When tetragonal TeO2 (110) with a monoclinic MgGeO3 (11-1) overlayer is calculated with r2SCAN+rVV10, the work of separation is 1.27 J/m², the shortest distance across is 1.83 Å and the interface dipole is 1.53 eV.

We ran r2SCAN meta-GGA on an a-Ga2O3/Si gate stack (remark: a learned potential made the glass; this method failed its lab check) and found that its insulator density is 4.987 g/cm³ and its insulator's optical permittivity is 3.396.

When I-43m Li3NbO4(110) on R-3m RbLaSe2(10-11) is calculated with r2SCAN+rVV10, the work of separation is 0.50 J/m², the shortest distance across is 2.43 Å and the interface dipole is 0.30 eV.

We ran r2SCAN with hybrid band edges on amorphous Hf0.6Mg0.4O1.37N0.15 on 4H-SiC (remark: a learned potential made the glass) and found that its hole barrier is 1.582 eV.